Pt6AuCu5 in Immm; DFT-PBEsol; electronic density of states near the Fermi level (within about 0.4 eV) 1.053 states/eV per atom; modulus of rigidity (Hill average) 61.80 GPa; Hill Young's modulus EH 169.9 GPa; Poisson's ratio (Voigt–Reuss–Hill average) 0.375; polycrystalline longitudinal sound velocity 4.261 km/s; polycrystalline transverse sound velocity 1.908 km/s
half-Heusler MgPtSn, neutral Mg self-interstitial, supercell of 24 atoms; MS2; electronic density of states near the Fermi level (within about 0.4 eV) 0.396 states/eV per atom